First-principles data

amorphous InGaZnO_x (In/Ga/Zn molar ratio 3/2/1), O atom (bonded to 3 In and 1 Ga; 2.46 Å from the defect) at interstitial H (charge -1; as a hydroxyl; nearest metals Zn at 2.3 Å, Ga at 2.5 Å, In at 2.7 Å, In at 2.7 Å and In at 2.7 Å) | r2SCAN meta-GGA (remark: such values missed their lab check; a learned potential made the glass; it may ionize in a larger cell; metals trap two of the electrons, and in HSE06 such forms are almost never as stable as charge +1; includes a lasting rearrangement of the glass) | C_Q (e²qQ/h) of ¹⁷O -3.04 MHz | asymmetry ηQ of the quadrupole coupling tensor 0.52
gaseous Ga(C2H5)2Cl | ωB97X-D3(BJ) | electric dipole moment 2.89 D
gas-phase reaction Ag(hfac)(C2Me2) → Ag(hfac) + butyne, C2Me2: 2-butyne, butyne: 2-butyne, hfac: hexafluoroacetylacetonato | ωB97M(2)//PBE0-D3(BJ) (remark: not checked against measurements) | bond strength as the dissociation enthalpy at T = 298 K 115.9 kJ/mol
amorphous InGaZnO₄ generated with a cooling rate of 3 K/ps, Ga atom (bonded to 4 O and 1 H; to 4 O without the defect; 1.99 Å from the defect) at an O vacancy holding one H (charge -1; as H on metal; the missing O was bonded to 1 Ga and 3 Zn; nearest metals Zn at 2.0 Å, Ga at 2.0 Å, In at 2.1 Å, Zn at 2.8 Å and Ga at 2.9 Å) | r2SCAN meta-GGA (remark: not checked against measurements; a learned potential made the glass; metals trap two of the electrons, and in HSE06 such forms are almost never as stable as charge +1; without the cell's charged background, about 0.2 eV higher per unit of positive charge; with the core hole its sign may differ) | Ga 1s binding energy shift in the initial-state approximation, relative to the Ga mean in the pristine film -0.03 eV | ΔEB(Ga 1s, initial state) with respect to the same site in the defect-free cell -0.17 eV
polar orthorhombic (Pca21) HfO2 with Mo on 6.25% of the cation sites and compensating vacancies on 3.12% of the cation sites, stress-free, one quasi-random Hf29Mo2O64 cell, single domain, axis 1 the long one and 3 along the polarization as counted from fluorite | HSE06 hybrid DFT (remark: not checked against measurements) | elastic modulus C44 79 GPa | elastic modulus C55 73 GPa | elastic modulus C66 112 GPa
clean Mo(110), reaction ZnEt2 → C4H9Zn* + H* (by C-H scission; ZnEt2 = diethylzinc) at a full inhibitor layer of (dimethylamino)trimethylsilane (bound by SiMe3(NMe2) → SiC5H14N* + ½ H2; 2.0 per nm²), lateral cell area: 1.54 nm² | r2SCAN+rVV10 (remark: not checked against measurements; an unconfirmed saddle; the inhibitors move aside, over an unknown barrier) | ETS relative to the separated reactants -0.69 eV | activation barrier relative to the adsorbed state 0.61 eV | inhibitor-induced shift in transition-state energy (inhibited minus uninhibited surface, each at its best site) 1.03 eV
O atom transfer from adsorbed MoOBr₃ to the Si-terminated Mo₃Si(110) surface, leaving MoBr₃* | harmonic transition-state theory on r2SCAN+rVV10//rev-vdW-DF2 (remark: the same calculation in rev-vdW-DF2 missed its lab check on barriers) | lg(k_fwd/s⁻¹) at 200 °C 4.2 | lg(k_fwd/s⁻¹) at 300 °C 5.8 | lg(k_fwd/s⁻¹) at 400 °C 6.9 | log10 of the backward rate constant in site⁻¹ s⁻¹ at 300 °C and unit coverages 4.6
a shorted capacitor of polar (Pca21) Hf0.5Zr0.5O2 (001) between Mo(110) electrodes, 8 cation planes thick, ordered alloy, bcc Mo strained to fit the film, abrupt single-domain model, polarization counted from cubic fluorite | LDA on r2SCAN+rVV10 geometries (remark: the same calculation in r2SCAN+rVV10 missed its lab check; includes any change in the interface's bonding) | change in the interfacial barrier EC − EF on ferroelectric switching (P away from minus toward the electrode) 0.21 eV
amorphous Al₂O₃ with 7.2 OH/nm², reaction Ru(tmm)(CO)3 → Ru(tmm)(CO)2* + CO (Ru(tmm)(CO)3 = tricarbonyl(trimethylenemethane)ruthenium), lateral cell area: 1.11 nm² | r2SCAN+rVV10 (remark: one patch of a glass that a learned potential made; the slab has a lower form) | length of the new Ru-O bond in the product 2.21 Å
Cl atom transfer from adsorbed SiClI₂ to the Si-terminated (112) surface of tetragonal WSi₂, leaving SiI₂* | rev-vdW-DF2 (remark: not checked against measurements; a pose with a barely broken bond is lower) | reaction energy with each species adsorbed separately -0.52 eV
one Al atom filling a single Ti vacancy 1.1 Å beneath the Si/Ti-terminated (0001) facet of Ti₅Si₃ | rev-vdW-DF2 (remark: this method missed its lab check on pure metals) | E_sub (Al replacing Ti, solid Al and Ti as references) 1.05 eV
HF₂⁻ attack on the phosphosilicate glass (PSG) model cluster PO(OH)₂-OSi(OH)₃ in water with rupture of the P–O bond, 3 additional explicit H₂O, etchant at 1 mol L⁻¹, associative reaction path | ωB97M-V/C-PCM//B3LYP-D4 (remark: this method missed its lab check; the change with temperature is unreliable) | log₁₀(k_TST/s⁻¹) per bond (80 °C, [etchant] = 1 M) -2.3